{"formula": "rhombohedral CdN2Zr", "sg": "#166", "xc": "PBEsol", "elastic stiffness c33 [GPa]": 278.1, "elastic stiffness c44 [GPa]": 24.66, "isotropic Poisson ratio (VRH)": 0.347}
{"formula": "Sn3Bi2Se6", "sg": "P-31m", "xc": "PBEsol", "elastic stiffness c33 [GPa]": 82.07, "elastic stiffness c44 [GPa]": 26.63, "maximum zone-centre phonon frequency ω_max of the modelled cell [cm⁻¹]": 153.1, "isotropic Poisson ratio (VRH)": 0.299, "longitudinal wave velocity of the polycrystalline aggregate [km/s]": 3.154, "aggregate shear-wave velocity V_S [km/s]": 1.688}
{"formula": "Ca2OPo", "sg": "P4/nmm", "xc": "PBEsol", "elastic stiffness c33 [GPa]": 92.75, "elastic stiffness c44 [GPa]": 17.19, "isotropic Poisson ratio (VRH)": 0.297}
{"formula": "tetragonal Al2InNi3", "sg": "#123", "xc": "PBEsol", "elastic stiffness c33 [GPa]": 236.0, "elastic stiffness c44 [GPa]": 87.56, "direction-averaged Drude plasma frequency [eV]": 6.327, "ab-plane unscreened plasma frequency [eV]": 6.844, "c-axis Drude plasma frequency [eV]": 5.140, "(ρλ)_avg over directions [10⁻¹⁶ Ω m²]": 9.265}
{"formula": "trigonal FeV2", "sg": "#164", "xc": "PBEsol", "elastic stiffness c33 [GPa]": 347.7, "elastic stiffness c44 [GPa]": 136.7, "isotropic Poisson ratio (VRH)": 0.312, "longitudinal wave velocity of the polycrystalline aggregate [km/s]": 7.154, "aggregate shear-wave velocity V_S [km/s]": 3.739, "Debye temperature from elastic constants [K]": 548.5}
{"formula": "tetragonal Ge3RhSr", "sg": "#107", "xc": "HSE06", "elastic stiffness c33 [GPa]": 154.8, "elastic stiffness c44 [GPa]": 35.93, "isotropic Poisson ratio (VRH)": 0.309, "longitudinal wave velocity of the polycrystalline aggregate [km/s]": 4.566, "aggregate shear-wave velocity V_S [km/s]": 2.402, "Debye temperature from elastic constants [K]": 294.6}
{"formula": "tetragonal ordered MgGe0.5Si0.5N2", "sg": "#82", "xc": "PBEsol", "elastic stiffness c33 [GPa]": 183.9, "elastic stiffness c44 [GPa]": 149.8, "isotropic Poisson ratio (VRH)": 0.278, "longitudinal wave velocity of the polycrystalline aggregate [km/s]": 8.608, "aggregate shear-wave velocity V_S [km/s]": 4.771, "Debye temperature from elastic constants [K]": 707.6}
{"formula": "tetragonal Fe4HfSi3", "sg": "#123", "xc": "PBEsol", "elastic stiffness c33 [GPa]": 397.2, "elastic stiffness c44 [GPa]": 122.5, "isotropic Poisson ratio (VRH)": 0.276, "longitudinal wave velocity of the polycrystalline aggregate [km/s]": 6.825, "aggregate shear-wave velocity V_S [km/s]": 3.798, "Debye temperature from elastic constants [K]": 560.5}
{"formula": "ScZrPd4Ga2", "sg": "P-6m2", "xc": "PBEsol", "elastic stiffness c33 [GPa]": 228.0, "elastic stiffness c44 [GPa]": 37.96, "isotropic Poisson ratio (VRH)": 0.362, "longitudinal wave velocity of the polycrystalline aggregate [km/s]": 4.906, "aggregate shear-wave velocity V_S [km/s]": 2.278, "Debye temperature from elastic constants [K]": 299.0}
{"formula": "K4OBrI", "sg": "I4mm", "xc": "PBEsol", "elastic stiffness c33 [GPa]": 31.30, "elastic stiffness c44 [GPa]": 4.45, "isotropic Poisson ratio (VRH)": 0.286, "longitudinal wave velocity of the polycrystalline aggregate [km/s]": 3.089, "aggregate shear-wave velocity V_S [km/s]": 1.692, "Debye temperature from elastic constants [K]": 176.1}
{"formula": "rhombohedral AlRh3Y2", "sg": "#166", "xc": "PBEsol", "elastic stiffness c33 [GPa]": 247.0, "elastic stiffness c44 [GPa]": 30.79, "direction-averaged Drude plasma frequency [eV]": 4.060, "ab-plane unscreened plasma frequency [eV]": 3.332, "c-axis Drude plasma frequency [eV]": 5.220, "(ρλ)_avg over directions [10⁻¹⁶ Ω m²]": 15.92}
{"formula": "tetragonal TiWZn4", "sg": "#123", "xc": "HSE06", "elastic stiffness c33 [GPa]": 171.8, "elastic stiffness c44 [GPa]": 99.05, "isotropic Poisson ratio (VRH)": 0.296, "longitudinal wave velocity of the polycrystalline aggregate [km/s]": 4.716, "aggregate shear-wave velocity V_S [km/s]": 2.537, "Debye temperature from elastic constants [K]": 343.1}